[transition-state theory on r2SCAN+rVV10] amorphous SiO2 with 4.1 OH per nm², reaction [C4H7O2]* + Ru(EtCp)2 → EtCp* + [C4H7O2]Ru(EtCp) (Ru(EtCp)2 = bis(ethylcyclopentadienyl)ruthenium) at a full inhibitor layer of butanoic acid (bound by nPrCOOH + OH* → C4H7O2* + H2O; 3.4 per nm²), 1.45 nm² cell, gas at 10 Pa (remark: not checked against measurements; a higher saddle may lie on the way; from a constrained structure, not a true saddle; one patch of a glass that a learned potential made; the by-product is still bonded; the separated products may be too high; the slab has a lower form; with estimated vibrations): log10 of the site-normalized net reaction rate in s⁻¹ at 150 °C, with competing channels neglected = -42.9, log10 of the site-normalized net reaction rate in s⁻¹ at 250 °C, with competing channels neglected = -35.4, log10 of the site-normalized net reaction rate in s⁻¹ at 350 °C, with competing channels neglected = -30.2